First-principles data

When LaMgAgGe2 (space group I-4m2) is calculated with r2SCAN meta-GGA, the ⟨q_Bader⟩(La) is 1.50 e, the ⟨q_Bader⟩(Mg) is 1.56 e, the ⟨q_Bader⟩(Ag) is -0.58 e and the ⟨q_Bader⟩(Ge) is -1.23 e.
When recoil-free γ-ray resonance absorption by tin-119 in monoclinic K2SnCl6 is calculated with r2SCAN+rVV10, the Sn Mössbauer isomer shift with respect to CaSnO3 or SnO2 is 0.67 mm/s, the ΔE_Q(Sn) is 0.03 mm/s, the V_zz at the Sn nucleus is -0.39 ×10²¹ V/m² and the asymmetry parameter η of the Sn EFG tensor is 0.45.
When CuTaF6 (space group C2/m) is calculated with HSE06 hybrid DFT, the theoretical lowest direct bandgap is 3.33 eV, the theoretical E_g (with SOC) is 3.21 eV and the theoretical direct gap E_g,dir with spin-orbit coupling included is 3.24 eV.
We ran r2SCAN meta-GGA on HfRh4Zn3 (space group P4/mmm) and found that its ⟨q_Bader⟩(Hf) is 1.74 e, its ⟨q_Bader⟩(Rh) is -0.72 e and its ⟨q_Bader⟩(Zn) is 0.38 e.
When LaGaSn (space group P3m1) is calculated with r2SCAN meta-GGA, the ⟨q_Bader⟩(La) is 1.42 e, the ⟨q_Bader⟩(Ga) is -0.58 e and the ⟨q_Bader⟩(Sn) is -0.84 e.
We ran r2SCAN+rVV10 on Tl3Mn2NpSe6 (space group C2/m) and found that its average volume per atom is 26 Å3/atom.
When YMg3Pt2 (space group C2/m) is calculated with r2SCAN meta-GGA, the average volume per atom is 21 Å3/atom.
We ran r2SCAN+rVV10 on K3CrPu2Se6 (space group C2/m) and found that its average atomic basin volume of potassium from Bader analysis is 21.4 Å^3, its average atomic basin volume of chromium from Bader analysis is 11.8 Å^3, its average atomic basin volume of plutonium from Bader analysis is 21.6 Å^3 and its average atomic basin volume of selenium from Bader analysis is 35.8 Å^3.
When Ag2SbS3 (space group Imm2) is calculated with r2SCAN+rVV10, the wavelength of the dip in R(λ) is 520 nm and the R at the reflectance dip is 22 %.
We ran r2SCAN+U on NiPdF6 (space group Fm-3m) and found that its antiferromagnetic ordering temperature is 75 K, its mean-field ordering temperature is 102 K, its Curie–Weiss temperature is -125 K, its bandwidth of the spin-wave dispersion is 29 meV and its largest spin-wave velocity is 20 km/s. As measured, NiPdF6 (LiSbF6 type, R-3) has a Curie-Weiss temperature of 4 K.
When Ti3Ni2IrGa3 (space group P-62m) is calculated with r2SCAN meta-GGA, the magnetic moment is 0.2 μB per atom.
When MnAu8Zn2 (space group C2/m) is calculated with r2SCAN meta-GGA, the absolute value of the spin moment μ_S at the Mn site (SOC included) is 4.30 μB and the total spin moment M_spin with spin–orbit coupling (SOC) is 4.47 μB per formula unit.